Computed values

Within DFT (LDA), rhombohedral Si7C6Ge (space group R3m) (at 1 GPa) (remark: doubtful: the average over energy may be far from the value at the Fermi level itself, and can even change the other way) is found to have an average DOS within approximately ±0.4 eV of the Fermi level of 0.124 states/eV per atom. Within DFT-PBEsol, Co4Pd (space group I4/mmm) (-0.75% biaxial strain in the (100) plane) is found to have a unit-cell edge length c of 17.14 Å, a D_calc of 10.08 g/cc, a mean nearest-neighbor separation of 2.429 Å, a shortest center-to-vertex distance in the Co coordination polyhedron of 2.399 Å, a longest Co–X distance (X = first-shell neighbor) of 2.621 Å and an ε_⊥ (normal to the (100) plane) of 0.551 %. orthorhombic BeSiP2 (space group Amm2) was studied in PET-OMat-S (machine-learned potential) (remark: without LO-TO splitting), where its highest Γ-point phonon frequency equals 632 cm-1. tetragonal manganese palladium bismuth antimonide (Mn2Pd12BiSb) (space group I4/mmm) (spins ferromagnetic) was studied in DFT-PBEsol, where its net magnetic moment μ equals 0.6 Bohr magnetons per atom.